Simulation summary

Y<sub>2</sub>PtS (space group No. 63) by DFT-r2SCAN => density ρ 7.64 g cm⁻³, energy relative to the most stable decomposition products 4 meV per atom, cohesive energy 6.02 eV/atom, N(E<sub>F</sub>) 0.45 per eV per atom
Zr<sub>2</sub>MoPd (space group No. 123) by DFT-r2SCAN => density ρ 8.62 g cm⁻³, energy relative to the most stable decomposition products -6 meV per atom, cohesive energy 5.69 eV/atom, N(E<sub>F</sub>) 0.61 per eV per atom